DFT results

Formula & System & Functional & Remark & Result \\
\hline
W(110)-(2×1) with 0.5 ML of O in threefold hollow sites & N atom (in H3N2; bonded to H and N, and to 2 W of the surface) of the adsorbed product of the step N2H4 → NHNH2* + H* (N2H4 dissociates at a bond to H), coverage 0.88 × 10¹⁴ cm⁻² & r²SCAN ΔSCF on r²SCAN+rVV10 geometries & not checked against measurements; the product may have lower forms & core-level N 1s binding-energy shift (relative to N bonded to 2 H and N in gaseous N2H4, after adding the adsorbate-free surface's work function) -1.37 eV; initial-state part of the N 1s shift (relative to N bonded to 2 H and N in gaseous N2H4, after adding the adsorbate-free surface's work function) 2.53 eV; final-state (screening) part of the N 1s shift (relative to N bonded to 2 H and N in gaseous N2H4, after adding the adsorbate-free surface's work function) -3.90 eV \\
layered hexagonal (held flat) BeO with Zn on 33.3% of the cation sites & stress-free, one quasi-random Be32Zn16O48 cell & r²SCAN+rVV10 & - & mean Bader charge of Be 1.76 e; mean Bader charge of Zn 1.30 e; mean Bader charge of O -1.61 e \\